We ran PBEsol on HSE06 geometries on O_i-Al_Si in β-Si3N4 in P63/m (charge 0, spin 1/2, about C1 symmetry, nucleus: Si with 4 N at 1.72 to 1.74 Å, 3.07 Å from the atom with the most spin) and found that its net spin on the atom (in its Voronoi cell) is 0.003 electrons. When V_O-C_N in Si2N2O in Cmc21 (charge +2, spin 1/2, about C1 symmetry, nucleus: Si with 1 O at 1.61 Å, 2 N at 1.70 to 1.75 Å and 1 C at 1.80 Å, 1.8 Å from the atom with the most spin) is calculated with HSE, the net spin on the atom (in its Voronoi cell) is 0.016 electrons, the net s spin on the atom (in its PAW sphere) is -0.004 electrons, the net p spin on the atom (in its PAW sphere) is -0.005 electrons and the net d spin on the atom (in its PAW sphere) is 0.008 electrons.